Simulation summary

## Mn14FeCo in P4/mmm
r2SCAN results
remark: doubtful: the cell may not be fully relaxed
spin polarization ratio near the Fermi energy: -38.17 %
highest spin moment of any atom: 3.739 μ_B

## NbMoCo4 in P-6m2, neutral Nb vacancy, 36-atom cell, from the pure elements
PBEsol results
remark: doubtful: the cells may be in different spin or electronic states, so their differences needn't come from the stated change
energy of formation: 3.56 eV